Computed values

Crystal	Case	Method	Remark	Result
amorphous In-Ga oxide (In:Ga = 1:5)	O atom (bonded to 3 Ga; 3.61 Å from the defect) at an O vacancy with two H 3.9 and 4.1 Å away (charge 0; as two H on metals; the missing O was bonded to 3 Ga; the metals nearest to the vacant site are Ga at 2.1 Å, Ga at 2.1 Å, Ga at 2.8 Å, Ga at 2.9 Å and Ga at 2.9 Å)	HSE06 on r²SCAN geometries	such values missed their lab check; a learned potential made the glass; includes a lasting rearrangement of the glass	quadrupole coupling C_Q of ¹⁷O 6.36 MHz
a-GaZnO (Ga:Zn = 5:1)	O atom (bonded to 2 Ga and 1 Zn; 3.32 Å from the defect) at an O vacancy (charge +2; the missing O was bonded to 3 Ga; nearest metals Ga at 1.8 Å, Ga at 2.4 Å, Ga at 2.6 Å, Ga at 2.9 Å and Ga at 3.3 Å)	DFT (r2SCAN)	such values missed their lab check; a learned potential made the glass; includes a lasting rearrangement of the glass	quadrupole coupling C_Q of ¹⁷O 4.54 MHz; field-gradient asymmetry η 0.77
amorphous oxide with a metal composition of In:Ga:Zn = 1:4:1	O atom (bonded to 2 Ga and 1 Zn; 3.54 Å from the defect) at interstitial H (charge -1; as a hydroxyl; nearest metals Ga at 2.4 Å, Zn at 2.5 Å, Ga at 2.8 Å, In at 2.8 Å and Zn at 3.0 Å)	HSE06 on r²SCAN geometries	such values missed their lab check; a learned potential made the glass; metals trap two of the electrons, and in HSE06 such forms are almost never as stable as charge +1	quadrupole coupling C_Q of ¹⁷O 6.01 MHz
amorphous oxide with a metal composition of In:Ga:Zn = 3:1:1	O atom (bonded to 2 In and 1 Ga; 2.43 Å from the defect) at interstitial H (charge -1; as a hydroxyl; nearest metals Zn at 2.4 Å, In at 2.6 Å, Ga at 2.6 Å, In at 2.7 Å and In at 2.9 Å)	HSE06 on r²SCAN geometries	such values missed their lab check; a learned potential made the glass; metals trap two of the electrons, and in HSE06 such forms are almost never as stable as charge +1; includes a lasting rearrangement of the glass	quadrupole coupling C_Q of ¹⁷O 5.22 MHz
amorphous In-Zn oxide (In:Zn = 1:5)	O atom (bonded to 2 In and 2 Zn at 2.02 to 2.19 Å), defect-free, quenched sample 4	HSE06 on r²SCAN geometries	such values missed their lab check; a learned potential made the glass	quadrupole coupling C_Q of ¹⁷O -3.23 MHz
amorphous In-Ga-Zn oxide (In:Ga:Zn = 3:2:1)	O atom (bonded to 2 In and 1 Ga; to 2 In and 2 Ga without the defect; 3.10 Å from the defect) at an O vacancy holding one H (charge -1; as H on metal; the missing O was bonded to 2 In, 1 Ga and 1 Zn; nearest metals Ga at 1.6 Å, In at 2.1 Å, In at 2.2 Å, Zn at 2.9 Å and Zn at 3.0 Å)	DFT (r2SCAN)	such values missed their lab check; a learned potential made the glass; it may ionize in a larger cell; metals trap two of the electrons, and in HSE06 such forms are almost never as stable as charge +1	quadrupole coupling C_Q of ¹⁷O 5.54 MHz; field-gradient asymmetry η 0.36
a-InZnO (In:Zn = 5:1)	O atom (bonded to 3 In; 2.33 Å from the defect) at an O vacancy with one H 2.8 Å away (charge -1; as H on metal; the missing O was bonded to 3 In; the metals nearest to the vacant site are In at 1.5 Å, In at 1.9 Å, In at 2.3 Å, In at 2.8 Å and In at 3.4 Å)	DFT (r2SCAN)	such values missed their lab check; a learned potential made the glass; metals trap two of the electrons, and in HSE06 such forms are almost never as stable as charge +1	quadrupole coupling C_Q of ¹⁷O 5.37 MHz; field-gradient asymmetry η 0.30
amorphous oxide with a metal composition of In:Ga:Zn = 2:1:2	O atom (bonded to 2 In and 1 Zn; 2.73 Å from the defect) at an O vacancy holding two H (charge 0; as two H on metals; the missing O was bonded to 3 In and 1 Zn; nearest metals In at 2.0 Å, Zn at 2.1 Å, In at 2.2 Å, In at 2.3 Å and Zn at 3.6 Å)	DFT (r2SCAN)	such values missed their lab check; a learned potential made the glass	quadrupole coupling C_Q of ¹⁷O 2.92 MHz; field-gradient asymmetry η 0.47
amorphous oxide with a metal composition of In:Ga:Zn = 1:3:6	O atom (bonded to 1 In, 1 Ga and 2 Zn; 3.39 Å from the defect) at interstitial H (charge -1; as H on metal; nearest metals Zn at 1.6 Å, Zn at 1.7 Å, Zn at 2.9 Å, Zn at 3.1 Å and Zn at 3.2 Å)	HSE06 on r²SCAN geometries	such values missed their lab check; a learned potential made the glass; usually not the lowest form at this charge; includes a lasting rearrangement of the glass	quadrupole coupling C_Q of ¹⁷O -1.86 MHz
a-InGaO (In:Ga = 1:1)	O atom (bonded to 3 In at 2.04 to 2.16 Å), undefected host, quenched structure no. 6	HSE06 on r²SCAN geometries	such values missed their lab check; a learned potential made the glass	quadrupole coupling C_Q of ¹⁷O 5.41 MHz
amorphous Ga-Zn oxide (Ga:Zn = 1:5)	O atom (bonded to 1 Ga and 3 Zn; 3.80 Å from the defect) at interstitial H (charge -1; as a hydroxyl; nearest metals Zn at 2.5 Å, Zn at 2.5 Å, Zn at 2.8 Å, Zn at 2.9 Å and Ga at 3.0 Å)	LAK on r²SCAN geometries	such values missed their lab check; a learned potential made the glass; metals trap two of the electrons, and in HSE06 such forms are almost never as stable as charge +1; includes a lasting rearrangement of the glass	quadrupole coupling C_Q of ¹⁷O -2.68 MHz
a-InGaZnO$_4$ model prepared by cooling at 270 K/ps	O atom (bonded to 2 In and 2 Ga; 3.16 Å from the defect) at an O vacancy with one H 4.0 Å away (charge -1; as H on metal; the missing O was bonded to 2 In and 1 Ga; the metals nearest to the vacant site are Zn at 1.7 Å, In at 2.0 Å, In at 2.5 Å, Zn at 3.0 Å and Ga at 3.5 Å)	DFT (r2SCAN)	such values missed their lab check; a learned potential made the glass; it may ionize in a larger cell; metals trap two of the electrons, and in HSE06 such forms are almost never as stable as charge +1	quadrupole coupling C_Q of ¹⁷O 3.40 MHz; field-gradient asymmetry η 0.58
a-InZnO (In:Zn = 2:1)	O atom (bonded to 4 Zn; to 1 In and 3 Zn without the defect; 2.70 Å from the defect) at interstitial H (charge -1; as a hydroxyl; nearest metals Zn at 2.4 Å, Zn at 2.6 Å, In at 2.7 Å, In at 2.8 Å and In at 2.8 Å)	LAK on r²SCAN geometries	such values missed their lab check; a learned potential made the glass; it may ionize in a larger cell; metals trap two of the electrons, and in HSE06 such forms are almost never as stable as charge +1	quadrupole coupling C_Q of ¹⁷O -2.26 MHz
amorphous oxide with a metal composition of In:Ga:Zn = 10:1:1	O atom (bonded to 4 In; 2.90 Å from the defect) at two interstitial H from a split H2 (charge 0; as one H on metal and a hydroxyl; the metals nearest to either H are In at 1.9 Å, In at 2.0 Å, In at 2.5 Å, In at 2.6 Å and In at 2.7 Å)	LAK on r²SCAN geometries	such values missed their lab check; a learned potential made the glass	quadrupole coupling C_Q of ¹⁷O 3.52 MHz
a-GaZnO (Ga:Zn = 1:1)	O atom (bonded to 2 Ga and 1 Zn at 1.82 to 2.00 Å), undefected host, quenched structure no. 7	DFT (r2SCAN)	such values missed their lab check; a learned potential made the glass; the sign means little, as η is near 1	quadrupole coupling C_Q of ¹⁷O -4.37 MHz; field-gradient asymmetry η 0.97
a-Ga$_2$O$_3$	O atom (bonded to 3 Ga at 1.83 to 2.01 Å) (the lower in coupling of 2 such), undefected host, quenched structure no. 8	DFT (r2SCAN)	such values missed their lab check; a learned potential made the glass	quadrupole coupling C_Q of ¹⁷O 4.65 MHz; field-gradient asymmetry η 0.48
amorphous oxide with a metal composition of In:Ga:Zn = 1:2:1	O atom (bonded to 3 In and 1 Zn; 3.99 Å from the defect) at interstitial H (charge +1; as a hydroxyl; nearest metals Ga at 2.3 Å, Ga at 2.6 Å, In at 2.7 Å, Ga at 2.8 Å and In at 3.0 Å)	LAK on r²SCAN geometries	such values missed their lab check; a learned potential made the glass	quadrupole coupling C_Q of ¹⁷O 2.86 MHz
amorphous In-Ga-Zn oxide (In:Ga:Zn = 4:1:1)	O atom (of a hydroxyl; neighbours Ga at 1.93 Å (which has 5 O), In at 2.25 Å (6 O); H at 0.971 Å; 0.97 Å from the defect) at interstitial H (charge +1; as a hydroxyl; nearest metals Ga at 2.3 Å, Ga at 2.6 Å, In at 2.7 Å, Zn at 3.2 Å and In at 3.2 Å)	DFT (r2SCAN)	such values missed their lab check; a learned potential made the glass; the sign means little, as η is near 1	quadrupole coupling C_Q of ¹⁷O -6.23 MHz; field-gradient asymmetry η 0.99
a-InGaO (In:Ga = 2:1)	O atom (bonded to 2 In and 1 Ga; 2.53 Å from the defect) at interstitial H (charge -1; as a hydroxyl; nearest metals Ga at 2.4 Å, In at 2.7 Å, In at 2.8 Å, Ga at 2.8 Å and In at 3.0 Å)	LAK on r²SCAN geometries	such values missed their lab check; a learned potential made the glass; it may ionize in a larger cell; metals trap two of the electrons, and in HSE06 such forms are almost never as stable as charge +1	quadrupole coupling C_Q of ¹⁷O 5.43 MHz
a-InZnO (In:Zn = 1:2)	O atom (bonded to 4 In at 2.18 to 2.25 Å), undefected host, quenched structure no. 5	HSE06 on r²SCAN geometries	such values missed their lab check; a learned potential made the glass	quadrupole coupling C_Q of ¹⁷O 1.98 MHz
amorphous Ga-Zn oxide (Ga:Zn = 1:2)	O atom (bonded to 4 Zn; 3.68 Å from the defect) at an O vacancy (charge +2; the missing O was bonded to 1 Ga and 3 Zn; nearest metals Ga at 1.8 Å, Zn at 2.2 Å, Zn at 2.3 Å, Zn at 2.3 Å and Zn at 3.1 Å)	LAK on r²SCAN geometries	such values missed their lab check; a learned potential made the glass	quadrupole coupling C_Q of ¹⁷O -2.19 MHz
amorphous In-Zn oxide (In:Zn = 1:1)	O atom (bonded to 3 In and 1 Zn; 3.80 Å from the defect) at interstitial H (charge -1; as H on metal; nearest metals In at 1.8 Å, Zn at 2.6 Å, In at 3.1 Å, Zn at 3.1 Å and Zn at 3.1 Å)	LAK on r²SCAN geometries	such values missed their lab check; a learned potential made the glass; usually not the lowest form at this charge; the sign means little, as η is near 1	quadrupole coupling C_Q of ¹⁷O -1.31 MHz
a-GaZnO (Ga:Zn = 2:1)	O atom (bonded to 2 Ga and 1 Zn; 3.59 Å from the defect) at interstitial H (charge -1; as a hydroxyl; nearest metals Ga at 2.4 Å, Ga at 2.6 Å, Ga at 2.8 Å, Ga at 2.9 Å and Ga at 3.1 Å)	HSE06 on r²SCAN geometries	such values missed their lab check; a learned potential made the glass; metals trap two of the electrons	quadrupole coupling C_Q of ¹⁷O 5.97 MHz
amorphous oxide with a metal composition of In:Ga:Zn = 1:1:2	O atom (bonded to 1 In and 2 Ga; 2.95 Å from the defect) at an O vacancy holding one H (charge +1; as H on metal; the missing O was bonded to 1 Ga and 2 Zn; nearest metals Ga at 1.9 Å, Zn at 1.9 Å, Zn at 2.5 Å, Ga at 3.3 Å and Zn at 3.4 Å)	LAK on r²SCAN geometries	such values missed their lab check; a learned potential made the glass	quadrupole coupling C_Q of ¹⁷O 5.59 MHz